Computed values

PET-MAD-S 1.6 (machine-learned potential) predicts that Ag3VSe4 [I-43m] (remark: without LO-TO splitting) has a top zone-centre optical mode of 318 cm^-1.